Q: What does ωB97M-V/SMD//B3LYP-D4 give for the aqueous oxidation of the Si-Si bond of Si(OH)3-SiH2BH3⁻ (a cluster model of boron-doped silicon) by peracetic acid (3 further explicit waters, etchant at 1 mol/L, one-step oxidation) (remark: this method missed its lab check)?
A: The Gibbs free energy barrier at 25 °C (largest rise from the reactants or any preceding minimum) is 97.0 kJ/mol, the log10 of the Eyring rate constant per bond (s⁻¹) at 25 °C and 1 M etchant is -4.2 and the log10 of the dilute-limit bimolecular TST rate constant per bond in M⁻¹ s⁻¹ at 25 °C is -4.2.

Q: What does PBE0-D3(BJ) give for the gas-phase reaction Co(EtCp)2 → Co(EtCp) + EtCp (remark: a ground state's spin is unsure)?
A: The shortest Co-C bond to the ligand that leaves, measured in the reactant before dissociation is 2.072 Å, the max. Co-C bond length, leaving ligand in reactant is 2.134 Å, the total Mayer-Wiberg bond order to the leaving ligand is 1.22, the net Bader charge on the leaving group in the reactant is -0.37 e and the electronic bond dissociation energy without fragment relaxation is 384 kJ/mol.

Task: estimate the DFT (r2SCAN) result for a freestanding 1.11-nm-thick (111)-oriented thin film of Ir (#225) (5 atomic layers, 300 K, current along [10-1], by projection on atomic spheres) (remark: its moments are unsure).
Answer: relative contribution of atomic layer 1 from the top to the ballistic conductance 22.6 %, relative contribution of atomic layer 2 from the top to the ballistic conductance 19.0 %, relative contribution of atomic layer 3 from the top to the ballistic conductance 16.9 %, relative contribution of atomic layer 4 from the top to the ballistic conductance 19.0 % and relative contribution of atomic layer 5 from the top to the ballistic conductance 22.5 %

Task: estimate the DFT (r2SCAN) result for interstitial Au diffusion in cubic diamond (C) (path: the lowest for long-range travel, charge +1) (remark: this method missed its lab check).
Answer: migration barrier at a hydrostatic volumetric strain of -1.5% 5.202 eV, migration barrier at a hydrostatic volumetric strain of +1.5% 5.144 eV, minimum hopping barrier among orientations at ε_biaxial = -2% in the (001) plane 5.077 eV, minimum hopping barrier among orientations at ε_biaxial = +2% in the (001) plane 5.328 eV, diffusion barrier for the most favourable orientation under uniaxial [110] loading, strain -1% 5.016 eV and diffusion barrier for the most favourable orientation under uniaxial [110] loading, strain +1% 5.321 eV

Q: What does DD-PBE0 + transition-state theory with r²SCAN prefactors give for V_O in a-InGaZnO₄ (168-atom sample no. 1) (remark: a learned potential made the glass; not checked against measurements; the highest saddle's energy is only estimated)?
A: The trap-limited defect diffusivity at 100 °C as log10(D in cm²/s), EF at the CBM, trapping in charge state 0 is -30.0, the trap-limited defect diffusivity at 200 °C as log10(D in cm²/s), EF at the CBM, trapping in charge state 0 is -23.8, the trap-limited defect diffusivity at 300 °C as log10(D in cm²/s), EF at the CBM, trapping in charge state 0 is -19.8 and the trap-limited defect diffusivity at 400 °C as log10(D in cm²/s), EF at the CBM, trapping in charge state 0 is -16.9.

Task: estimate the ωB97M-V//ωB97X-D3(BJ) result for the LuCl₂⁺ + Cl + 2e⁻ channel in electron ionization of gaseous LuCl₃ (remark: not checked against measurements).
Answer: Eth (thermochemical, 0 K) 12.18 eV

Q: What does optB88-vdW//rev-vdW-DF2 give for H elimination from adsorbed cyclo[CH₂CH₂CH₂CH₂CHCH] to adsorbed cyclo[CH₂CH₂CH₂CHCHCH] plus adsorbed H on the Al-terminated RuAl(100) surface (remark: not checked against measurements)?
A: The reaction energy with each species adsorbed separately is -0.10 eV.

Task: estimate the DFT (r2SCAN) result for a Zn atom (bonded to 4 O; 3.81 Å from the defect) at an O vacancy holding one H (charge -1; as H on metal; the missing O was bonded to 2 In and 2 Zn; nearest metals Zn at 1.9 Å, In at 2.1 Å, In at 2.1 Å, Zn at 2.5 Å and In at 3.2 Å) in amorphous In-Ga-Zn-O (In:Ga:Zn = 5:1:6) (remark: not checked against measurements; a learned potential made the glass; it may ionize in a larger cell; metals trap two of the electrons, and in HSE06 such forms are almost never as stable as charge +1; without the cell's charged background, about 0.2 eV higher per unit of positive charge; with the core hole its sign may differ).
Answer: initial-state chemical shift of the Zn 1s binding energy from its mean in the defect-free film 0.38 eV and initial-state ΔBE(Zn 1s) vs. the same atom without the defect 0.08 eV

Task: estimate the a mean-field microkinetic model on r²SCAN+rVV10//rev-vdW-DF2 (worse than guessing on published processes) result for RhAl thermal ALD on Al/Rh-terminated RhAl(110) using sequential pulses of [RhCl(PF₃)₂]2, Al(CH₃)₃ and H₂ (doses: 10 Pa for 2 s then 100 Pa for 10 s then 100 Pa for 10 s, with 5 s purges) (remark: this model missed its lab check; growth from the precursor alone may be false).
Answer: lowest deposition temperature within the ALD window, scanned from 50 to 400 °C 275 °C and upper bound of the ALD temperature window, 50–400 °C scan 350 °C

Task: estimate the DFT (PBEsol) result for rutile-structured TiO₂ ((001) film strained 50% of the way to the lattice of MoO2, space group I-4) (remark: not checked against measurements).
Answer: strain energy E_strain relative to the zero-stress cell 41.9 meV per formula unit, mean in-plane stress (positive for tension) 7.0 GPa and epitaxial strain (biaxial, positive if tensile) 2.75 %

Task: estimate the r²SCAN (VASP) result for substitutional In on the Ru site at the (111) intrinsic stacking fault in Ru (#225).
Answer: relaxation volume at a bulk-like site far from the fault plane 6.7 Å^3

Task: estimate the ωB97M-V/SMD//B3LYP-D4 with no outer waters result for the aqueous [Co(OH)(H₂O)₅]²⁺ ion (octahedral, singlet).
Answer: orbital energy of the HOMO -10.790 eV, lowest unoccupied molecular orbital (LUMO) energy (state may be diffuse) -0.788 eV, Gibbs energy of solvation in a continuum solvent -979.6 kJ/mol and dipole moment (origin at the center of mass) 3.66 D